Simulation summary

compound & symmetry & case & method & surface formation energy [J m-2] \\
\hline
NaSbBr$_{4}$ & P2/c, No. 13 & (101) facet & r2SCAN+rVV10 & 0.2 \\
ZrMo$_{2}$Al$_{4}$ & I4/mmm, No. 139 & (110) facet & r2SCAN meta-GGA & 2.0 \\
Ca$_{23}$ZnSn$_{4}$O$_{32}$ & Cmmm, No. 65 & (001) facet & r2SCAN meta-GGA & 0.8 \\
CaNi$_{3}$Al$_{2}$ & Cmmm, No. 65 & (010) facet, spin polarisation off & r2SCAN meta-GGA & 1.4 \\
Sc7NbV8O32 & C2 & (010) surface & r2SCAN meta-GGA & 0.6 \\
Nb$_{5}$Si$_{3}$ & I4/mcm, No. 140 & (112) facet & r2SCAN meta-GGA & 2.4 \\
SrGaGe$_{2}$ & P$\bar{3}$m1, No. 164 & (10$\bar{1}$3) facet & r2SCAN+rVV10 & 0.8 \\
Lu3Co2Si3 & Cmcm & (001) surface & r2SCAN meta-GGA & 1.5 \\